Co(CO)(NO)* → Co(CO)* + NO* on Al/Co-terminated CoAl(110) | rev-vdW-DF2 (remark: the saddle has no imaginary mode on a rigid slab) | d(Co–O) at the transition state for the bond being cleaved: 2.58 angstrom | q_ads(TS), net Bader charge: -1.48 e | ΔZPE‡ (forward): -0.04 eV
amorphous HfO2 with 6.7 F per nm², ligand transfer F* + HI → I* + HF, which hands I to a top Hf atom (originally bonded to 5 F and 1 O), 1.19 nm² cell | rev-vdW-DF2//r2SCAN+rVV10 (remark: not checked against measurements; one patch of a glass that a learned potential made; the surface is metastable, as it has a lower form) | binding energy of the reactant on the surface before reaction (negative if bound): -0.50 eV | ΔE_rxn (separated reactants → separated products): 0.33 eV
ZrO2-on-SiO2 dielectric stack on the (001) surface of silicon, O atom (bonded to 3 Zr at 2.08 to 2.17 Å; 4.4 Å into the amorphous ZrO2 from the SiO2/ZrO2 interface nearest the channel's upper face) in a stack | HSE06 (remark: one small model of the interface) | IAO partial charge on O in the ground state: -0.81 e
Rh(C2H5)F5* dissociation to Rh(C2H4)F5* + H* at the (111) surface of rhodium | optB88-vdW//rev-vdW-DF2 (remark: the same calculation in rev-vdW-DF2 missed its lab check; further bonds break past the saddle) | barrier height from the adsorbed reactant to the transition state: 1.01 eV
the aqueous conversion of [Cu(C3H5NO2S)(H2O)]⁻ (distorted T-shaped, singlet, ligand bound by 1 amine N and 1 thiol S) to [Cu(C3H6NO2S)(OH)]⁻ (linear, singlet, ligand bound by 1 thiol S, protonated at amine N), balanced by liquid water; ligand, in any protonation state: L-cysteinate | PBE0-D3(BJ)/SMD//B3LYP-D4 with no outer waters (remark: not checked against measurements) | standard Gibbs energy change at 25 °C: -4.1 kJ/mol
product complex of the gas-phase ligand exchange Al(N(CH3)2)3 + AlH3 → AlH(N(CH3)2)2 + AlH2(N(CH3)2), in the singlet electronic state | ωB97X-D3(BJ) | d(Al–N) for the bond broken by the reaction: 1.97 angstrom | Al-N Mayer bond order (bond broken by the reaction): 0.64 | d(Al–H) for the bond broken by the reaction: 3.96 angstrom | Al-H Mayer bond order (bond broken by the reaction): 0.00 | r(Al–H) for the bond made in the reaction: 1.59 angstrom | Mayer bond order for the aluminum–hydrogen bond established in the course of the reaction: 0.99
Si(111), with one Br on each top Si atom, etch step (*Si)3SiBr + Br(g) → (*Si)2SiBr2 + *Si• (Br• breaking the Si-Si back bond), 1.15 nm² cell | rev-vdW-DF2//r2SCAN+rVV10 (remark: not checked against measurements; a ligand bridges two atoms, which the equation doesn't show; its electronic state is in doubt; other bonds change too; the product isn't quite the equation's; without the halogen atom's spin-orbit coupling) | reaction energy relative to the separated reactants: 1.44 eV
α-cristobalite SiO2(101) with 4.9 ≡Si-OH per nm² (one OH per surface Si bearing it), etch step (*CH2)(*O)2SiF + CH3F(g) → (*O)2SiF2 + *CH2(CH3) (CH3F breaking the Si-C back bond; CH2 in place of one of the site's O neighbours), surface unit cell of 1.63 nm² | transition-state theory on ωB97M-V//r2SCAN+rVV10 (remark: r2SCAN+rVV10 missed its lab check on barriers) | log10 of the rate of passing over the activation barrier in s⁻¹ per available site, gas reactant at 1 Torr, 25 °C: -50.0 | log10 of the rate of passing over the activation barrier in s⁻¹ per available site, gas reactant at 1 Torr, 250 °C: -27.6 | log10 of the rate of passing over the activation barrier in s⁻¹ per available site, gas reactant at 1 Torr, 600 °C: -15.4 | log10 of the first-order rate constant in s⁻¹ for reaction of the adsorbed reactant at 25 °C: -45.2 | log10 of the first-order rate constant in s⁻¹ for reaction of the adsorbed reactant at 250 °C: -20.8 | log10 of the first-order rate constant in s⁻¹ for reaction of the adsorbed reactant at 600 °C: -7.8